compound  space group  case  functional  result
rhombohedral bismuth triselenide  -  Au interstitial defect (Auᵢ)  r²SCAN+rVV10  shortest Au–Se separation, defect charge +1 2.46 Å
monoclinic arsenic(III) selenide  P2₁/c  Au interstitial defect (Auᵢ)  r²SCAN+rVV10  shortest Au–Se separation, defect charge +3 2.54 Å; shortest Au–Se separation, defect charge +2 2.55 Å; shortest Au–As separation, defect charge +1 2.40 Å; shortest Au–As separation, defect charge -1 2.39 Å